{"formula": "TaVRh", "sg": "P4mm", "xc": "DFT (r2SCAN)", "states at the Fermi level [per eV per atom]": 0.62}
{"formula": "La12Co5Sb", "sg": "Immm", "xc": "DFT (r2SCAN)", "states at the Fermi level [per eV per atom]": 0.80}
{"formula": "La3Pd2Cu", "sg": "P4/mmm", "xc": "DFT (r2SCAN)", "states at the Fermi level [per eV per atom]": 0.73}
{"formula": "La2Zn2Si", "sg": "C2/m", "xc": "DFT (r2SCAN)", "states at the Fermi level [per eV per atom]": 0.73}
{"formula": "Ca5Al3", "sg": "I4/mcm", "xc": "DFT (r2SCAN)", "states at the Fermi level [per eV per atom]": 0.59}
{"formula": "TaAu2Zn", "sg": "P4/mmm", "xc": "DFT (r2SCAN)", "states at the Fermi level [per eV per atom]": 0.62}
{"formula": "LaGeSi", "sg": "I-4m2", "xc": "DFT (r2SCAN)", "states at the Fermi level [per eV per atom]": 0.51}
{"formula": "AgZn3Ga", "sg": "Cmcm", "xc": "DFT (r2SCAN)", "states at the Fermi level [per eV per atom]": 0.20}
{"formula": "Rh5Zn4In", "sg": "P4/mmm", "xc": "DFT (r2SCAN)", "states at the Fermi level [per eV per atom]": 0.41}
{"formula": "Cu2HgGeTe2Se2", "sg": "C2", "xc": "r2SCAN+rVV10", "states at the Fermi level [per eV per atom]": 0.010}
{"formula": "ZrSb", "sg": "Cmcm", "xc": "DFT (r2SCAN)", "states at the Fermi level [per eV per atom]": 0.63}
{"formula": "Ba6O3NF2", "sg": "C2/m", "xc": "DFT (r2SCAN)", "states at the Fermi level [per eV per atom]": 0.20}
{"formula": "Rh5CuIn6", "sg": "P2/m", "xc": "DFT (r2SCAN)", "states at the Fermi level [per eV per atom]": 0.40}
{"formula": "Hf5Co2Ir", "sg": "I4/mcm", "xc": "DFT (r2SCAN)", "states at the Fermi level [per eV per atom]": 0.75}
{"formula": "SnSb2Te3", "sg": "P-3m1", "xc": "r2SCAN+rVV10", "states at the Fermi level [per eV per atom]": 0.50}
{"formula": "Mg4PdCu3", "sg": "P4/mmm", "xc": "DFT (r2SCAN)", "states at the Fermi level [per eV per atom]": 0.30}
{"formula": "BaHfSe3", "sg": "P6_3/mmc", "xc": "r2SCAN+rVV10", "states at the Fermi level [per eV per atom]": 0.016}
{"formula": "Y3Mg4Ni4", "sg": "Immm", "xc": "DFT (r2SCAN)", "states at the Fermi level [per eV per atom]": 0.64}
{"formula": "BaCuAl", "sg": "Pnma", "xc": "DFT (r2SCAN)", "states at the Fermi level [per eV per atom]": 0.42}
{"formula": "Ni3Cu3Zn", "sg": "P63/m", "xc": "DFT (r2SCAN)", "states at the Fermi level [per eV per atom]": 0.54}
{"formula": "Cu4Au4Ga", "sg": "I4/mmm", "xc": "DFT (r2SCAN)", "states at the Fermi level [per eV per atom]": 0.30}
{"formula": "Ti5AuGa2", "sg": "I4/mcm", "xc": "DFT (r2SCAN)", "states at the Fermi level [per eV per atom]": 0.63}
{"formula": "Hf6NS", "sg": "R-3", "xc": "DFT (r2SCAN)", "states at the Fermi level [per eV per atom]": 0.37}
{"formula": "SrCoGe", "sg": "P4/nmm", "xc": "r2SCAN+rVV10", "states at the Fermi level [per eV per atom]": 0.55}